DFT results

1. SrPb2C3O9 (C2, no. 5): r2SCAN meta-GGA formation energy -1.81 eV per atom